We ran HSE06 on r²SCAN geometries on an In atom (with a share of the trapped electrons; neighbours O at 2.13, 2.14 and 2.16 Å; nearest metal Zn at 2.72 Å; 1.57 Å from the defect) at an O vacancy with one H 2.5 Å away (charge -1; as H on metal; the missing O was bonded to 1 In and 3 Zn; the metals nearest to the vacant site are In at 1.6 Å, Zn at 1.8 Å, Zn at 1.8 Å, Zn at 2.1 Å and In at 3.4 Å) in amorphous In-Zn oxide (In:Zn = 1:2) (remark: such values missed their lab check, which had only other elements; a learned potential made the glass; it may ionize in a larger cell; metals trap two of the electrons, and in HSE06 such forms are almost never as stable as charge +1) and found that its nuclear quadrupole interaction constant C_Q(¹¹⁵In) is 173 MHz and its EFG tensor asymmetry is 0.73.

We ran r2SCAN on Ba on Hf's site next to F on O's site in monoclinic HfO2 (P21/c) (on the O site with 3 Hf neighbours at a mean 2.08 Å, net spin 0 μB at charge +1 and 1 μB at charge 0) (remark: one charge is never the lowest (negative U); such energies were too low in their lab check) and found that its photon energy of vertical emission on electron capture at charge +1, if radiative is 0.38 eV.

We ran r²SCAN-D4//ωB97X-D3(BJ) on the gas-phase dissociation Fe(iPr-amd)2 → Fe(iPr-amd) + iPr-amd (iPr-amd: N,N'-diisopropylacetamidinato) (remark: not checked against measurements; a ground state's spin is unsure) and found that its bond dissociation energy at 0 K is 4.15 eV.

When Cl$_{2}$ on Ge(100)(2×1) with a single OH and a single H on each dimer, the OH groups aligned on one side of the row (coverage 0.78 per nm², reacted: split into Cl (on Ge) and Cl (unbound), 1 Cl-Cl bond opened) is calculated with rev-vdW-DF2//r²SCAN+rVV10 (remark: not checked against measurements; other products may be lower), the ΔE$_{ads}$, reactive, from the gas phase (exothermic < 0) is -3.12 eV.

We ran r²SCAN with half a core hole on an O atom (of a hydroxyl; neighbours Ga at 1.97 Å (which has 5 O), Ga at 1.99 Å (5 O), Zn at 2.37 Å (5 O); H at 0.990 Å; 0.99 Å from the defect) at interstitial H (charge +1; as a hydroxyl; nearest metals Ga at 2.3 Å, Ga at 2.5 Å, Ga at 2.5 Å, In at 2.6 Å and Zn at 3.0 Å) in amorphous multicomponent oxide with In, Ga and Zn cations in a mole ratio of 2:2:1 (remark: such values missed their lab check; a learned potential made the glass) and found that its O K-edge absorption onset shift relative to the same atom without the defect is 2.07 eV and its O K-edge XANES centroid shift (same atom, with defect minus without) is 1.27 eV.

We ran ωB97M-V/SMD//B3LYP-D4 on the second transition state in the aqueous cleavage of the Si-Si bond of SiH2F-SiH3 (a cluster model of silicon) by HF2⁻ with NH4⁺ (3 further explicit waters, etchant at 1 mol/L, its parts already together, associative path; at this point: Si-Si breaks) and found that its Wiberg index of the scissile Si–Si bond to the leaving group is 0.26, its IAO-derived charge of the silicon center is 1.40 e and its intrinsic atomic orbital (IAO) charge of the departing silicon is -0.21 e.

We ran B3LYP-D4/C-PCM on the first transition state in the aqueous cleavage of the Si-O bond of Si(OH)3-OSi(CH3)3 (a cluster model of a silylated oxide or low-k film) by HF with H3O⁺ (3 further explicit waters, etchant at 1 mol/L, its parts already together, associative path; at this point: Si-F forms and 3 H transfers) and found that its Si-O bond distance (bond to the leaving group) is 1.611 angstrom, its imag. freq. (abs. value) is 205 cm⁻¹, its interatomic distance r(Si-F) for the developing bond is 2.178 angstrom and its entering group–reaction centre–leaving group angle is 85 °.

We ran r²SCAN+rVV10 on the etch step *GaF3 + *O + HF(g) + H2O(g) → *GaF3-F + *O-H + H2O(g) (HF splitting its H-F bond over GaF3 and O, with H2O as the proton's relay) on fluorinated β-Ga$_{2}$O$_{3}$(010) with surface densities of 2.9 nm⁻² terminal F and 8.7 nm⁻² bridging F (1.37 nm² cell) (remark: the surface is metastable, as it has a lower form) and found that its ZPE correction to the coadsorption energy of both molecules before reaction is 0.18 eV and its ZPVE term in ΔE$_{r}$ (sep. reactants → sep. products) is 0.13 eV.

We ran r²SCAN+rVV10//rev-vdW-DF2 on adsorbed (CH3)2NNH2 on the rhodium (111) surface already bearing 1.9 methylcyclopentadienyl groups per square nanometer (supercell area of 1.57 nm²) (remark: the same calculation in rev-vdW-DF2 missed its lab check on clean surfaces; the slab's lower magnetic state isn't used; the clean surface's cell may differ in width) and found that its ΔΔE_ads vs. clean surface (positive = weaker binding) is 0.53 eV.

We ran r²SCAN molecular dynamics on one impact of a neutral 25 eV Ar atom on single free-standing layer of hexagonal BN (incident along the normal, aimed at a point 0.1 Å from the highest B atom, on a line that passes 0.10 Å from B at the top and 1.38 Å from N at the top, slab at 0 K, depths below the host's highest atom, negative above it) (remark: one trajectory, not a mean) and found that its projectile depth in the 1.2 fs snapshot is -3.47 angstrom, its projectile depth in the 7.1 fs snapshot is -2.82 angstrom, its projectile depth in the 13 fs snapshot is -2.18 angstrom, its projectile depth in the 19.1 fs snapshot is -1.56 angstrom, its projectile depth in the 24.4 fs snapshot is -1.16 angstrom and its projectile depth in the 32.8 fs snapshot is -0.90 angstrom.

When an adatom of Al on free-standing monolayer SnSe (puckered) is calculated with r²SCAN+rVV10 (remark: not checked against measurements), the binding energy of the free neutral atom to the sheet (positive if bound) is 1.89 eV.

When the etch step (*Ge)(*Si)GeF2 + HF(g) → (*Ge)GeF3 + *SiH (HF breaking the Ge-Si back bond; once the site has reacted with 1 F2) on (2×1)-reconstructed Si$_{0.5}$Ge$_{0.5}$(100) surface with each dimer atom terminated by one fluorine atom (at the Ge that starts bonded to F at 1.72, F at 1.78, Si at 2.40 and Ge at 2.43 Å, whose 2.40 Å bond breaks, 1.22 nm² cell) is calculated with transition-state theory on HSE06-D3(BJ)//r²SCAN+rVV10 with a ωB97M-V cluster correction (remark: r2SCAN+rVV10 missed its lab check on barriers; one random arrangement of the alloy), the log10 of the reaction rate per free site in s⁻¹ from the gas phase at 1 Torr and 25 °C is -25.8, the log10 of the reaction rate per free site in s⁻¹ from the gas phase at 1 Torr and 250 °C is -13.6, the log10 of the reaction rate per free site in s⁻¹ from the gas phase at 1 Torr and 600 °C is -6.9, the common logarithm of the rate coefficient in s⁻¹ for crossing the barrier from the adsorbed state at 25 °C is -23.0, the common logarithm of the rate coefficient in s⁻¹ for crossing the barrier from the adsorbed state at 250 °C is -7.6 and the common logarithm of the rate coefficient in s⁻¹ for crossing the barrier from the adsorbed state at 600 °C is 0.5.